Ba2TiSnO6 (#123), +2.4% uniaxial strain along [001]; PBE; average transverse strain -0.589 %
LaYPt4Ga4 (P4mm), +1% biaxial strain in the (001) plane; r²SCAN (remark: doubtful); electronic density of states at the Fermi level N(EF) 0.577 states/eV per atom
MnZnO2 (#156), spins alternating (0001) planes; PBE (remark: doubtful: it includes the strain energy of another functional's geometry); E − EFM (FM-initialized reference) 1.24 meV per Mn atom
Cd2BiVO6 (#36); PBE+U; total magnetic moment per atom 0.00 μB/atom
PbGe4 (#119); r²SCAN (remark: doubtful); density of states within about 0.2 eV of the Fermi energy 0.075 states/eV per atom
B2NP (#160), +3% biaxial strain in the (0001) plane; HSE06@PBE; theoretical direct band gap 2.078 eV
hexagonal close-packed Nb; PBE; ρ 8.297 g/cm³; avg. NN distance rNN 2.866 angstrom; lattice parameter a 2.866 angstrom; c lattice constant 5.227 angstrom; average nearest-neighbor distance at the 12-coordinate Nb site 2.980 angstrom [experiment: Nb (Im-3m): density 8.55 g/cm³ (298 K)]
Au2In (Amm2); PET-OMat-S (machine-learned potential); V/N 20.2 A^3/atom
RuPt2Ni (#123), -3.6% uniaxial strain along [110], other dimensions held; PBEsol (remark: doubtful); average electron speed at the Fermi level 2.877 10⁵ m/s
B2PAs (#115); r²SCAN; lattice parameter a 3.292 angstrom; c lattice constant 4.662 angstrom; ρ 4.190 g/cm³; avg. NN distance rNN 2.000 angstrom
BaSr2Co2O6 (#139); PBE+U; total magnetic moment per atom 0.00 μB/atom
NiAg2 (#71); LDA; V/N 14.0 A^3/atom
CsAuSe (Cmcm), +1.2% uniaxial strain along [100]; MACE-MPA-0 (machine-learned potential) (remark: doubtful: it relaxed to a cell whose proportions differ from the given one's by over 8%); energy difference ΔE with respect to the unstrained lattice 0.414 meV per atom; uniaxial tensile stress (negative in compression) 0.280 GPa
W3MoO12 (#123), at 6 GPa; PET-OMat-S (machine-learned potential); V/N 13.9 A^3/atom
Ni6GeSi (#123), -1% biaxial strain in the (001) plane; PBE; lattice parameter a 3.506 angstrom; c lattice constant 7.157 angstrom; ρ 8.548 g/cm³; avg. NN distance rNN 2.472 angstrom; smallest first-neighbour distance of nickel 2.470 angstrom; maximum first-shell bond length around nickel 2.540 angstrom
ScAg2Mg (Fm-3m); WC; heat of formation -0.32 eV atom⁻¹